{"compound": "InGaZnO₄ in a low-density amorphous state at 5.53 g/cm³", "system": "In atom (bonded to 5 O at 2.09 to 2.29 Å), sample 1, generated by quenching, no defect introduced", "method": "r2SCAN", "remark": "such values missed their lab check, which had only other elements; a learned potential made the glass; the sign means little, as η is near 1", "quadrupole coupling C_Q of ¹¹⁵In [MHz]": -261, "field-gradient asymmetry η": 0.98}